Compound	Symmetry	System	Functional	Remark	Surface formation energy [J/m2]
Ga₄GeAs₃	P-43m	(111) surface plane	r2SCAN	-	0.7
Ag2PdO3	Imma	(103) surface	r2SCAN	perhaps lowered by a distortion	0.4
Tc2GaAlSi2	P4mm	(110) surface	r2SCAN	-	2.1
mercury molybdenum selenide Hg₃Mo₈Se₁₆	R3m	(0001) surface plane	r²SCAN+rVV10	-	0.2
Li₂Ti₃Pt₂AuIn₃	I-4m2	(116) surface plane	r2SCAN	-	1.7
scandium platinum tin telluride Sc₂Pt₂SnTe	I-42d	(111) surface plane	r2SCAN	may be polar	1.4
strontium magnesium silicide SrMg₂Si₂	I4/mmm	(112) surface plane	r2SCAN	-	0.8
Ge4SiS6	Cc	(10-1) surface	r²SCAN+rVV10	may be polar	0.3
BeSiAs₂	P-42c	(102) surface plane	r2SCAN	-	1.2
C40 niobium disilicide	P6₂22	(10-10) surface plane	r2SCAN	-	2.3
TiSi39C40	Pm	(100) surface	r2SCAN	may be polar	3.1
SbTe₄	C2/m	(20-3) surface plane	r²SCAN+rVV10	-	0.3
monoclinic lutetium oxide	-	(20-1) surface plane	r2SCAN	-	1.0
Rb3CuTiS4	C2221	(021) surface	r2SCAN	-	0.2
silver copper oxide AgCuO₂	P2₁/c	(111) surface plane	r2SCAN	-	1.0
BaBe₈As₂P₄	Immm	(001) surface plane	r²SCAN+rVV10	-	0.8
HfTaNi intermetallic	P4/mbm	(211) surface plane, NM calculation	r2SCAN	-	2.3
A15 Mo₃Ge	Pm-3n	(110) surface plane	r2SCAN	-	2.5
copper tantalum oxide Cu₂Ta₄O₁₁	R-3c	(01-12) surface plane	r²SCAN+U	perhaps lowered by a distortion	0.9
LiMg6ScO8	Fm-3m	(210) surface	r²SCAN+rVV10	-	1.9
LiBe₂BO₄	Pc	(010) surface plane	r2SCAN	-	1.1
potassium gallium antimonide KGaSb₄	Pnma	(203) surface plane	r²SCAN+rVV10	may be polar	0.6
LiBaYMg₂Ag₂Sb₄	P2₁/m	(11-4) surface plane	r2SCAN	-	0.6
PtGe₂ (platinum digermanide)	Fm-3m	(111) surface plane	r2SCAN	-	0.7
sodium tantalum oxide NaTaO₂	P2₁/m	(001) surface plane	r2SCAN	-	1.0
copper palladium oxide CuPd₂O₃	Cccm	(111) surface plane	r²SCAN+rVV10	-	1.6
KSr₂V₄Si₂N₁₁	P4bm	(001) surface plane	r2SCAN	may be polar	1.8
calcium scandium oxide CaScO₂	Fd-3m	(110) surface plane	r2SCAN	-	1.1
YbBe8As2P4	Immm	(017) surface	r2SCAN	-	0.5
calcium palladium hydride Ca₂PdH₄	Pnma	(100) surface plane	r2SCAN	-	0.8
MnSiN₂ (manganese silicon nitride)	Pna2₁	(210) surface plane	r2SCAN	-	2.0
Bi2BeO4	Fddd	(111) surface	r2SCAN	-	0.0